DFT results

- MgRhPt2 [P4/mmm]: r²SCAN mean Bader basin volume (Mg) 4.9 Å³, mean Bader basin volume (Rh) 16.5 Å³, mean Bader basin volume (Pt) 19.0 Å³
- RbAgPaTe3 [Cmcm]: r2SCAN+rVV10 mean Bader basin volume (Rb) 28.7 Å³, mean Bader basin volume (Ag) 22.7 Å³, mean Bader basin volume (Pa) 23.1 Å³, mean Bader basin volume (Te) 43.7 Å³
- tetragonal Fe-Be compound FeBe12 [I4/mmm]: r²SCAN mean Bader basin volume (Fe) 13.5 Å³, mean Bader basin volume (Be) 3.5 Å³
- cubic V-Rh-Ga compound VRhGa2 [Fm-3m]: r²SCAN mean Bader basin volume (V) 11.0 Å³, mean Bader basin volume (Rh) 18.4 Å³, mean Bader basin volume (Ga) 13.3 Å³